α-cristobalite SiO2(101) with a surface Si-H density of 4.9 nm⁻², reaction Si-H* + RuCp2 → Si-Ru(C5H5)* + CpH (RuCp2 = bis(cyclopentadienyl)ruthenium), 1.63 nm² supercell by ωB97M-V//r2SCAN+rVV10 (remark: not checked against measurements) -> ΔE, separated reactants → adsorbed products 1.98 eV, energy of the separated products relative to the separated reactants 2.34 eV, energy required to desorb the gaseous product 0.36 eV
surface-hydroxylated (-111)-oriented monoclinic HfO2 carrying 2.3 terminally bound and 2.3 bridged OH per nm², inhibitor layer of (dimethylamino)trimethylsilane (bound by SiMe3(NMe2) + H* → SiC3H9* + C2H7N), 1.31 nm² periodic slab, molecular surface concentration 0.8 nm⁻² by r2SCAN+rVV10 -> mean interatomic distance of the Si-O bonds to the surface 1.64 angstrom, mean Bader charge summed over the atoms of a molecule's largest adsorbed fragment 0.84 e, μ_cell(inhibited) − μ_cell(uninhibited), positive for the positive end outward 0.12 e Å
clean Mo(110), reaction AlCl3 → AlCl2* + Cl* at a full inhibitor layer of aniline (bound by aniline → C6H6N* + ½ H2; 2.6 per nm²), 1.54 nm² supercell by r2SCAN+rVV10 (remark: not checked against measurements; the inhibitors move aside, over an unknown barrier) -> transition-state level, with the zero of energy at the separated reactants 0.32 eV, activation energy from the adsorbed state 2.21 eV, ETS(inhibited) − ETS(uninhibited), each at its best site 3.01 eV, ΔE, separated reactants → adsorbed products -0.26 eV
clean Cu(111), reaction Ru(PhEt)(Et-chd) → Ru(Et-chd)* + PhEt* (Ru(PhEt)(Et-chd) = (1-ethyl-1,4-cyclohexadiene)(ethylbenzene)ruthenium) at a full inhibitor layer of 3-hexyne (bound by hexyne → C6H9* + ½ H2; 2.7 per nm²), less one molecule per cell,, 1.48 nm² supercell, gas pressure 10 Pa by transition-state theory on optB88-vdW//r2SCAN+rVV10 (remark: not checked against measurements; from a constrained structure, not a true saddle; the inhibitors move aside, over an unknown barrier; with estimated vibrations) -> Arrhenius activation energy of the reaction from the adsorbed state at 250 °C 1.02 eV, log10 of the surface reaction rate constant relative to the adsorbed state, k in s⁻¹, T = 250 °C 4.3, log10 of the reverse rate constant in s⁻¹ at 250 °C 8.5, log₁₀ of the forward reaction rate per surface site (s⁻¹) at 250 °C, back reaction ignored 0.5